Calculated properties

r²SCAN+SOC predicts that Zr on the W site in WNb₃HfC₅ (#160) (1 out of 4) has a density of states within about 0.4 eV of the Fermi level of 0.285 states/eV per atom.

r²SCAN+D3(BJ)+SOC gives Cu10Hg4AlGa (Cmmm) a density of states within about 0.4 eV of the Fermi level of 0.236 states/eV per atom.

PBEsol predicts that Mn on the Fe site (site 2 of 3) in NiFe₇ (#123) (1 out of 28) (remark: doubtful) has a density of states within about 0.4 eV of the Fermi level of 1.304 states/eV per atom, a spin polarisation near the Fermi level of 7.60 %, a net spin moment of the cell of 26.46 μB and a largest spin moment on one atom of 2.082 μB.

LDA gives a neutral Ti vacancy (next to 6 Ge) in Ti3SiGe2 (P63/mmc) (36-atom cell) a density of states within about 0.4 eV of the Fermi level of 0.501 states/eV per atom.

HSE06 gives Hf substituting for Ta (site 5 of 5) in Ta5Nb3W8 (Cmm2) (20% Hf) a density of states within about 0.4 eV of the Fermi level of 0.701 states/eV per atom.

r²SCAN+D3(BJ)-ATM predicts that a neutral Rh monovacancy in RhPdSrGe₂ (#129) (periodic cell with 30 atoms) has a density of states within about 0.4 eV of the Fermi level of 0.458 states/eV per atom.

AM05 predicts that Mn on the Al site (next to 6 Al and 8 Ru) in Al₃Ru₂ (#139) (1 out of 15) has a density of states within about 0.4 eV of the Fermi level of 0.354 states/eV per atom, a spin polarisation near the Fermi level of 2.40 %, a net spin moment of the cell of 2.789 μB and a largest spin moment on one atom of 2.858 μB.

HSE06 gives BiSn₇Ni₆ (#6) a density of states within about 0.4 eV of the Fermi level of 0.310 states/eV per atom.

r2SCAN predicts that SnRh₆Hf (#123) has a density of states within about 0.4 eV of the Fermi level of 0.845 states/eV per atom.

r²SCAN+D3(BJ) predicts that Ta4C2SeS3 (Pm) has a density of states within about 0.4 eV of the Fermi level of 0.238 states/eV per atom and an energy of mixing from Ta2CS2 and Ta2CSe2 in the R-3m structure of 0.559 meV/atom.

MS-B86bl gives W₇Ti (#229) a density of states within about 0.4 eV of the Fermi level of 0.441 states/eV per atom.

MS2 gives Ru₆NbTa₅ (#12) a density of states within about 0.4 eV of the Fermi level of 0.660 states/eV per atom.

LDA predicts that Al₅Mn₂V (#139) has a density of states within about 0.4 eV of the Fermi level of 0.571 states/eV per atom, a spin polarisation near the Fermi level of -27.07 % and a largest spin moment on one atom of 1.970 μB.

r2SCAN gives neutral Mg on the Rh site in Ag₂RhMg₃ (#164) (periodic cell with 48 atoms) a density of states within about 0.4 eV of the Fermi level of 0.317 states/eV per atom.

LDA predicts that a neutral O monovacancy (4-fold site) in BiFeO₄ (#65) (periodic cell with 24 atoms) has a density of states within about 0.4 eV of the Fermi level of 0.314 states/eV per atom, a spin polarisation near the Fermi level of 5.04 % and a largest spin moment on one atom of 3.914 μB.

HSE06 gives a neutral Sr monovacancy in Ga₆CuSr (#123) (periodic cell with 32 atoms) a density of states within about 0.4 eV of the Fermi level of 0.205 states/eV per atom.